{"compound": "initially clean α-Al2O3(0001) after 1:2 replacement of oxygen by chlorine (2.9 O nm⁻² replaced)", "system": "reaction O(surface) + Cl2(g) → 2 Cl(surface) + 1/2 O2(g), cell area 1.37 nm²", "method": "rev-vdW-DF2//r²SCAN+rVV10", "remark": "not checked against measurements", "mean reaction energy (from zero up to this coverage) [eV]": -0.75}
{"compound": "H3O⁺-assisted Ge–Si bond oxidation by H2O2 in aqueous solution for the Ge(SiH3)(OH)2-SiH3 cluster model of SiGe", "system": "multi-step oxidation pathway, 3 extra explicit waters, 1 mol L⁻¹ pre-associated etchant", "method": "ωB97M-V/SMD//B3LYP-D4", "remark": "this method missed its lab check; in ωB97M-V/SMD it lies below a neighboring minimum, so is no barrier from that side", "Gibbs energy of the first transition state relative to the separated reactants (Si-O forms and 2 H transfers, 25 °C) [kJ/mol]": 70.0}
{"compound": "Si0.5Ge0.5(100)-(2×1), with one Cl on each dimer atom, after adsorbing 0.8 O per nm²", "system": "1.23 nm² cell", "method": "r²SCAN+rVV10", "remark": "a rebuilt layer, which a real surface needn't reach; one random arrangement of the alloy", "mean Bader charge before the modification (surface Si bonded to 1 O of the added atoms) [e]": 0.52, "mean Bader charge after the modification (surface Si bonded to 1 O of the added atoms) [e]": 1.42, "mean length of the intact back bonds to Ge, Si before the modification (surface Si bonded to 1 O of the added atoms) [Å]": 2.404, "mean length of the intact back bonds to Ge, Si after the modification (surface Si bonded to 1 O of the added atoms) [Å]": 2.391}
{"compound": "gaseous SiCl4", "system": "name: silicon tetrachloride", "method": "ωB97M-V//ωB97X-D3(BJ)", "Cl 3p share of the orbital emptied by vertical ionization [%]": 100, "root-mean-square radius of the orbital emptied by vertical ionization [Å]": 2.3}
{"compound": "wurtzite GaN doped with O (6.25% of anion sites), charge-compensated by cation vacancies (2.08% of cation sites)", "system": "Ga47N45O3 supercell, zero stress, monodomain", "method": "r²SCAN+rVV10", "clamped-ion piezoelectric constant e33 [C/m²]": -0.85, "internal-strain part of the piezoelectric constant e33 [C/m²]": 1.61, "clamped-ion elastic constant C33 [GPa]": 451}
{"compound": "gaseous YCl(NEtMe)", "system": "name: chloro(ethylmethylamido)yttrium", "method": "ωB97M-V//ωB97X-D3(BJ)", "remark": "not checked against measurements", "adiabatic ionization energy (the cation is rearranged) [eV]": 5.52}
{"compound": "3C-SiC", "system": "point defect Fe_C, under the most favourable growth conditions for the dopant, Δμ_Fe = -0.17 eV and Δμ_C = -0.22 eV relative to the elemental phases", "method": "r²SCAN with HSE06 band edges", "remark": "an unsure finite-size correction; not checked against measurements", "formation energy with Fermi level at valence band top (charge +3) [eV]": 2.33}
{"compound": "gaseous CH3CHNCH3", "system": "at 10 Pa with 100 Pa N2 as the bath gas", "method": "unimolecular rate theory on ωB97M-V//PBE0-D3(BJ)", "remark": "this method missed its lab check on main-group rates; faster routes may be missing", "log10 of an upper bound on the total one-step unimolecular decomposition rate in s⁻¹ (100 °C)": -24.8, "log10 of an upper bound on the total one-step unimolecular decomposition rate in s⁻¹ (200 °C)": -15.6, "log10 of an upper bound on the total one-step unimolecular decomposition rate in s⁻¹ (300 °C)": -9.6, "log10 of an upper bound on the total one-step unimolecular decomposition rate in s⁻¹ (400 °C)": -5.6, "temperature at which an upper bound on the total one-step unimolecular decomposition rate reaches 0.01 s⁻¹ [°C]": 530}